formula  symmetry  system  theory  remark  result  measured
TiNbSi4  F222  -  MACE-MPA-0 (machine-learned potential)  -  ΔEf -0.6 eV atom⁻¹  -
L10 NiPt  P4/mmm  (110) surface, 7.7 Å film  LDA (VWN)  -  magnetic moment 0.5 μB/atom  -
Al2B3As5  R3m, rhombohedral  (11-20) slab, 7.2 Å thin film  PBE+D3(BJ)  -  ionization potential (IP) 5.0 eV  -
V3TaNb2C6  P-6, hexagonal  -  revTPSS  -  DOS within ~0.4 eV of EF 0.501 states/eV per atom  -
alpha-sodium ferrite  R-3m, rhombohedral  -  HSE06  not the ground state  maximum local spin moment 4.080 μ_B  NaFeO2 (β, Pna21): ordered moment = 4.2 μB (for Fe, 290 K)
TaNb3P4  Pmm2, orthorhombic  -  revTPSS  -  DOS within ~0.4 eV of EF 0.310 states/eV per atom  -
CuAuSn  I4/mmm, tetragonal  -  PBE  -  ΔEf -0.1 eV atom⁻¹  -
NbWS2Se2  Pm  -  PBE+D3(BJ)  -  ΔEf -0.9 eV atom⁻¹  -
BeCdSi2P4  I-4  neutral Be vacancy, 32-atom cell, from the pure elements  PBE  -  formation enthalpy 2.9 eV  -
corundum-type titanium(III) oxide  -  substitutional Sn impurity at the Ti site (Sn(Ti)), 25% Sn substitution  PW91  doubtful  DOS within ~0.4 eV of EF 0.687 states/eV per atom  -
BeCd2SSe2  Imm2  (010) surface, 12.3 Å film  HSE06@PBE  -  calculated direct band gap 2.187 eV  -
VSn2S6  C2/m, monoclinic  atomically thin sheet, 1-layer-thick film  PBE+D3(BJ)  -  energy of cleavage 0.4 J/m²  -